First-principles data

HISS gives GeTi2C2Sn [I-4m2] (at the lattice parameters of GeSi2C2Sn) a DOS near EF (about ±0.2 eV) of 0.089 states/eV per atom.

GGA-PBEsol gives Ta5Bi [Cmmm] a DOS near EF (about ±0.2 eV) of 0.723 states/eV per atom.